MgZn₃As₄ (P2₁) by r2SCAN+rVV10 => calculated bandgap 0.58 eV
Tl₃HgRu₄O₁₄ (R3̄m) by r2SCAN => calculated bandgap 0.00 eV